When orthorhombic NbSi4Ti (F222) is calculated with DFT-r2SCAN, the electronic density of states near the Fermi level (within about 0.4 eV) is 0.258 states/eV per atom.